DFT results

1. BaBiFMg [P4/nmm, no. 129], Co-on-Mg substitution (Co_Mg): HSE06 acceptor ionization energy (0/−) 0.83 eV, transition level ε(0/−) measured down from the CBM 0.67 eV
2. CdCu2GeSe2Te2 [Fmm2, no. 42], N-on-Se substitution (N_Se): r²SCAN+rVV10 with HSE06 band edges acceptor ionization energy (0/−) 0.03 eV, transition level ε(0/−) measured down from the CBM 0.58 eV
3. double perovskite Ba2MgWO6 [Fm-3m], Pr on Ba's site: r²SCAN with HSE06 band edges (remark: further charges may be stable; 4f levels left out) transition level ε(+/0) measured from the VBM 3.60 eV, donor ionization energy (+/0) 0.72 eV
4. C3N6Y2 [R-3c, no. 167], Zr-on-Y substitution (Zr_Y): r²SCAN with HSE06 band edges transition level ε(2−/3−) measured from the VBM 5.03 eV, transition level ε(2−/3−) measured down from the CBM 0.19 eV